{"compound": "amorphous HfO2 surface with F at an areal density of 6.7 atoms/nm²", "system": "F atom (bonded to Hf of the surface; one of 2 alike) of reacted NF3 (split into NO (with O from the slab, with no bond to the surface) and 3 × F (on Hf)), surface coverage 0.84 nm⁻²", "method": "r2SCAN ΔSCF on r2SCAN+rVV10 geometries", "remark": "its lab check passed, but had no case like this; one small patch, and a learned potential made the glass; the surface is metastable, as it has a lower form; other products may be lower", "core-level F 1s binding energy (from the vacuum level of the adsorbate-free surface, calibrated to one measured line) [eV]": 689.99}